DFT results

* melt-quenched amorphous InGaZnO<sub>4</sub> (quench rate 270 K/ps), O atom (bonded to 1 Ga and 3 Zn; 3.18 Å from the defect) at an O vacancy (charge +2; the missing O was bonded to 1 In, 1 Ga and 2 Zn; nearest metals In at 2.4 Å, Zn at 2.4 Å, Ga at 2.6 Å, Zn at 3.0 Å and Zn at 3.2 Å): DFT (r2SCAN) (remark: not checked against measurements; a learned potential made the glass; without the cell's charged background, about 0.2 eV higher per unit of positive charge; with the core hole its sign may differ) initial-state O 1s core-level shift (CLS) from the mean O binding energy in the defect-free film -0.34 eV, change in the atom's initial-state O 1s binding energy on introducing the defect -0.06 eV